Calculated properties

With PBEsol+D3(BJ), we obtain for BaAgC₂ (#123) a V/N of 17.9 Å³ per atom.